First-principles data

| Compound | Symmetry | Case | Functional | Substitution energy [eV] |
|---|---|---|---|---|
| tetragonal Ni₄Cu₃Zn | I4/mmm, tetragonal | substitutional aluminum on the zinc site, 1/4 substitution | r²SCAN | -1.34 |